Computed values

r2SCAN+rVV10 gives a free-standing (001) film of 6 cation layers cut from monoclinic (P21/c) HfO2 (with 4 H2O taken up on each face per 26 Å² cell) (remark: the same calculation in HSE06 missed its lab check; some molecules are loosely bound and turn easily; sensitive to the arrangement of H; the k-mesh can miss a band edge) an E_vac − E_VBM(bulk) averaged over both surfaces of 6.74 eV.

one-shot HSE06 on r2SCAN+rVV10 orbitals and geometries gives a free-standing (011) slab of polar orthorhombic (Pca21) ZrO2 with 8 cation layers (polar axis c, in-plane lattice relaxed, with areas as cut, with 1 × (OH⁻ added on the positive face and H⁺ added on the negative face) per 38 Å² cell) (remark: this method missed its lab check; sensitive to the arrangement of H; the k-mesh can miss a band edge) a depth of the bulk valence band maximum below the vacuum level of the positive polar face of 7.90 eV and an ionisation energy I from bulk E_v at the surface with negative bound charge of 7.05 eV.